We ran PBE0 on a vacancy of O next to a vacancy of O in cubic Sc2O3 (Ia-3) (remark: at or just beyond a band edge in HSE06) and found that its double acceptor level (-/2-) above E_v is 6.10 eV and its double acceptor level (-/2-) below E_c is 0.35 eV. When the Si_As defect in tilasite (CaMg(AsO4)F) is calculated with hybrid DFT (HSE06), the acceptor level (0/-) above E_v is 1.40 eV and the acceptor level (0/-) below E_c is 4.92 eV.